Computed values

Task: estimate the PBEsol on HSE06 geometries result for Ge on Al's site next to a vacancy of N in wurtzite AlN in P63mc (charge -3, spin 1/2, about Cs symmetry, nucleus: Al with 4 N at 1.81 to 1.94 Å, 3.27 Å from the atom with the most spin, mean of 2 alike) (remark: the isotropic part lacks core polarization).
Answer: ²⁷Al Fermi contact coupling A_iso -4.07 MHz and b(²⁷Al) = (A∥ − A_iso)/2 0.24 MHz